formula  space group  functional  cell volume per atom [Å^3/atom]
ordered In0.5Ga0.5S  #160  hybrid DFT (HSE06)  27.0